| Formula | Symmetry | Method | Result |
|---|---|---|---|
| intermetallic CaZr2Zn6 | P6/mmm | r²SCAN | Zr 4d orbital occupancy per atom 3.6; barycentre of the filled part of the Zr 4d band referenced to the Fermi energy -1.68 eV; Zn 3d orbital occupancy per atom 10; barycentre of the filled part of the Zn 3d band referenced to the Fermi energy -7.24 eV |
| Ni5AlB2 (nickel aluminum boride) | Immm | r²SCAN | Ni 3d orbital occupancy per atom 8.8; barycentre of the filled part of the Ni 3d band referenced to the Fermi energy -2.54 eV; Al 3p orbital occupancy per atom 2.3; barycentre of the filled part of the Al 3p band referenced to the Fermi energy -4.20 eV; B 2p orbital occupancy per atom 2.7; barycentre of the filled part of the B 2p band referenced to the Fermi energy -4.82 eV |
| Ca2AgAuBi2 | Pm | r²SCAN+rVV10 | Ag 4d orbital occupancy per atom 9.9; barycentre of the filled part of the Ag 4d band referenced to the Fermi energy -5.73 eV; Au 5d orbital occupancy per atom 9.8; barycentre of the filled part of the Au 5d band referenced to the Fermi energy -5.27 eV; Bi 6s orbital occupancy per atom 1.8; barycentre of the filled part of the Bi 6s band referenced to the Fermi energy -11.54 eV |
| C8H4BrN2OTl | P21/c | r²SCAN+rVV10 | Br 4p orbital occupancy per atom 5.0; centre of gravity of the occupied Br 4p states with respect to the top of the valence band -2.74 eV |
| intermetallic BaCaZnIn | F-43m | r²SCAN | In 5p orbital occupancy per atom 3.3; barycentre of the filled part of the In 5p band referenced to the Fermi energy -0.94 eV |
| Rh2Al8Ge (rhodium aluminum germanide) | C2/m | r²SCAN | Ge 4p orbital occupancy per atom 2.8; barycentre of the filled part of the Ge 4p band referenced to the Fermi energy -4.20 eV |
| CsLi2Br3 (cesium lithium bromide) | Immm | r²SCAN+rVV10 | Cs 5p orbital occupancy per atom 6.0; centre of gravity of the occupied Cs 5p states with respect to the top of the valence band -6.68 eV; Br 4p orbital occupancy per atom 5.8; centre of gravity of the occupied Br 4p states with respect to the top of the valence band -1.25 eV |
| W3MoTe2Se6 | P3m1 | r²SCAN+rVV10 | W 5d orbital occupancy per atom 5.1; centre of gravity of the occupied W 5d states with respect to the top of the valence band -3.08 eV; Mo 4d orbital occupancy per atom 5.2; centre of gravity of the occupied Mo 4d states with respect to the top of the valence band -3.29 eV; Te 5s orbital occupancy per atom 1.8; centre of gravity of the occupied Te 5s states with respect to the top of the valence band -11.36 eV |
| RbNaNi2Cl8 (rubidium sodium nickel chloride) | R-3 | r²SCAN+U+rVV10 | Rb 4p orbital occupancy per atom 6.0; centre of gravity of the occupied Rb 4p states with respect to the top of the valence band -8.50 eV; Ni 3d orbital occupancy per atom 8.1; centre of gravity of the occupied Ni 3d states with respect to the top of the valence band -4.04 eV; Cl 3p orbital occupancy per atom 5.5; centre of gravity of the occupied Cl 3p states with respect to the top of the valence band -1.43 eV |
| CuTi4N2S | P-6m2 | r²SCAN | S 3p orbital occupancy per atom 4.6; barycentre of the filled part of the S 3p band referenced to the Fermi energy -5.63 eV |
| intermetallic Sc12MgFe6 | Im-3 | r²SCAN | Sc 3d orbital occupancy per atom 1.9; barycentre of the filled part of the Sc 3d band referenced to the Fermi energy -1.33 eV; Fe 3d orbital occupancy per atom 6.9; barycentre of the filled part of the Fe 3d band referenced to the Fermi energy -2.28 eV |
| intermetallic LiMg2Rh | Fm-3m | r²SCAN | Rh 4d orbital occupancy per atom 9.1; barycentre of the filled part of the Rh 4d band referenced to the Fermi energy -1.95 eV |
| C10H22N2O4Zn | C2/c | r²SCAN+rVV10 | N 2p orbital occupancy per atom 3.4; centre of gravity of the occupied N 2p states with respect to the top of the valence band -4.39 eV; H 1s orbital occupancy per atom 0.7; centre of gravity of the occupied H 1s states with respect to the top of the valence band -4.89 eV; Zn 3d orbital occupancy per atom 10; centre of gravity of the occupied Zn 3d states with respect to the top of the valence band -4.24 eV |
| BiVSbO6 | C2/c | r²SCAN+U | Sb 5s orbital occupancy per atom 0.7; centre of gravity of the occupied Sb 5s states with respect to the top of the valence band -9.02 eV; Sb 5p orbital occupancy per atom 1.0; centre of gravity of the occupied Sb 5p states with respect to the top of the valence band -5.99 eV; O 2p orbital occupancy per atom 5.0; centre of gravity of the occupied O 2p states with respect to the top of the valence band -3.92 eV |
| RbK2LaI6 | R3 | r²SCAN+rVV10 | Rb 4p orbital occupancy per atom 6.0; centre of gravity of the occupied Rb 4p states with respect to the top of the valence band -9.51 eV; K 3p orbital occupancy per atom 6.0; centre of gravity of the occupied K 3p states with respect to the top of the valence band -12.36 eV; La 5d orbital occupancy per atom 1.7; La 4f orbital occupancy per atom 0.2 |
| MnAlPa2O8 (manganese aluminum protactinium oxide) | C2/m | r²SCAN | Mn 3d orbital occupancy per atom 4.9; centre of gravity of the occupied Mn 3d states with respect to the top of the valence band -2.50 eV; Al 3p orbital occupancy per atom 0.6; centre of gravity of the occupied Al 3p states with respect to the top of the valence band -3.81 eV; Pa 6d orbital occupancy per atom 1.5; centre of gravity of the occupied Pa 6d states with respect to the top of the valence band -3.57 eV |
| TlSr2Nb3O10 | P4/mmm | r²SCAN | Tl 6s orbital occupancy per atom 1.9; centre of gravity of the occupied Tl 6s states with respect to the top of the valence band -2.89 eV; Tl 6p orbital occupancy per atom 0.4; centre of gravity of the occupied Tl 6p states with respect to the top of the valence band -2.78 eV; Nb 4d orbital occupancy per atom 2.6; centre of gravity of the occupied Nb 4d states with respect to the top of the valence band -3.59 eV |
| Mn3FeAs4 | P2/m | r²SCAN | As 4p orbital occupancy per atom 3.9; barycentre of the filled part of the As 4p band referenced to the Fermi energy -3.74 eV |
| Nb6InSb | Pm-3 | r²SCAN | Nb 4d orbital occupancy per atom 4.3; barycentre of the filled part of the Nb 4d band referenced to the Fermi energy -1.73 eV; In 5s orbital occupancy per atom 1.0; barycentre of the filled part of the In 5s band referenced to the Fermi energy -6.48 eV; In 5p orbital occupancy per atom 2.4; barycentre of the filled part of the In 5p band referenced to the Fermi energy -2.42 eV |
| ScRhSb2 (scandium rhodium antimonide) | P-3m1 | r²SCAN | Sc 3d orbital occupancy per atom 1.9; barycentre of the filled part of the Sc 3d band referenced to the Fermi energy -2.44 eV; Rh 4d orbital occupancy per atom 8.4; barycentre of the filled part of the Rh 4d band referenced to the Fermi energy -3.23 eV; Sb 5s orbital occupancy per atom 1.6; barycentre of the filled part of the Sb 5s band referenced to the Fermi energy -10.09 eV |
| C6H18CoHgN4Sb2Se5 | P-1 | r²SCAN+rVV10 | N 2p orbital occupancy per atom 3.9; centre of gravity of the occupied N 2p states with respect to the top of the valence band -6.47 eV; H 1s orbital occupancy per atom 0.6; centre of gravity of the occupied H 1s states with respect to the top of the valence band -6.74 eV; Hg 5d orbital occupancy per atom 10; centre of gravity of the occupied Hg 5d states with respect to the top of the valence band -6.51 eV |
| ZnSc2(SeO3)4 | Pc | r²SCAN | O 2p orbital occupancy per atom 4.9; centre of gravity of the occupied O 2p states with respect to the top of the valence band -2.65 eV |
| Hg2Ta2F11 (mercury tantalum fluoride) | C2/c | r²SCAN | Hg 5d orbital occupancy per atom 10; centre of gravity of the occupied Hg 5d states with respect to the top of the valence band -5.69 eV; Ta 5d orbital occupancy per atom 2.0; centre of gravity of the occupied Ta 5d states with respect to the top of the valence band -6.59 eV; F 2p orbital occupancy per atom 5.5; centre of gravity of the occupied F 2p states with respect to the top of the valence band -5.20 eV |
| intermetallic GdY2Cu3In3 | Amm2 | r²SCAN | Gd 5d orbital occupancy per atom 2.3; barycentre of the filled part of the Gd 5d band referenced to the Fermi energy -2.10 eV; Gd 4f orbital occupancy per atom 7.0; barycentre of the filled part of the Gd 4f band referenced to the Fermi energy -5.41 eV; Y 4d orbital occupancy per atom 2.1; barycentre of the filled part of the Y 4d band referenced to the Fermi energy -2.07 eV |
| Pd7GeAs2 | I4/mmm | r²SCAN | Pd 4d orbital occupancy per atom 9.2; barycentre of the filled part of the Pd 4d band referenced to the Fermi energy -3.40 eV; Ge 4s orbital occupancy per atom 1.5; barycentre of the filled part of the Ge 4s band referenced to the Fermi energy -8.92 eV; Ge 4p orbital occupancy per atom 2.6; barycentre of the filled part of the Ge 4p band referenced to the Fermi energy -4.41 eV |
| BiGaIr2S6 (bismuth gallium iridium sulfide) | P21/m | r²SCAN | Ir 5d orbital occupancy per atom 7.6; centre of gravity of the occupied Ir 5d states with respect to the top of the valence band -2.95 eV; S 3p orbital occupancy per atom 4.5; centre of gravity of the occupied S 3p states with respect to the top of the valence band -3.93 eV |
| DyRhGe (dysprosium rhodium germanide) | Pnma | r²SCAN | Ge 4p orbital occupancy per atom 2.9; barycentre of the filled part of the Ge 4p band referenced to the Fermi energy -3.17 eV |
| AlNb3(AsO4)6 | R3 | r²SCAN | Al 3p orbital occupancy per atom 0.7; centre of gravity of the occupied Al 3p states with respect to the top of the valence band -4.47 eV; Nb 4d orbital occupancy per atom 2.5; centre of gravity of the occupied Nb 4d states with respect to the top of the valence band -4.05 eV; As 4s orbital occupancy per atom 0.5; centre of gravity of the occupied As 4s states with respect to the top of the valence band -8.74 eV |
| LiGeNbO5 | Pnma | r²SCAN | Ge 4s orbital occupancy per atom 0.5; centre of gravity of the occupied Ge 4s states with respect to the top of the valence band -7.01 eV; Ge 4p orbital occupancy per atom 0.9; centre of gravity of the occupied Ge 4p states with respect to the top of the valence band -3.92 eV; Nb 4d orbital occupancy per atom 2.5; centre of gravity of the occupied Nb 4d states with respect to the top of the valence band -3.44 eV |
| intermetallic Ba2PdAg2 | C2/m | r²SCAN | Ba 5p orbital occupancy per atom 6.0; barycentre of the filled part of the Ba 5p band referenced to the Fermi energy -14.13 eV; Pd 4d orbital occupancy per atom 9.7; barycentre of the filled part of the Pd 4d band referenced to the Fermi energy -2.38 eV; Ag 4d orbital occupancy per atom 9.9; barycentre of the filled part of the Ag 4d band referenced to the Fermi energy -4.89 eV |
| intermetallic CuSn2 | Pnma | r²SCAN | Cu 3d orbital occupancy per atom 9.7; barycentre of the filled part of the Cu 3d band referenced to the Fermi energy -3.61 eV; Sn 5s orbital occupancy per atom 1.6; barycentre of the filled part of the Sn 5s band referenced to the Fermi energy -6.88 eV; Sn 5p orbital occupancy per atom 2.5; barycentre of the filled part of the Sn 5p band referenced to the Fermi energy -3.47 eV |
| Y2NiGe3 | Pmm2 | r²SCAN | Y 4d orbital occupancy per atom 2.1; barycentre of the filled part of the Y 4d band referenced to the Fermi energy -2.64 eV; Ni 3d orbital occupancy per atom 8.9; barycentre of the filled part of the Ni 3d band referenced to the Fermi energy -2.03 eV; Ge 4s orbital occupancy per atom 1.3; barycentre of the filled part of the Ge 4s band referenced to the Fermi energy -9.35 eV |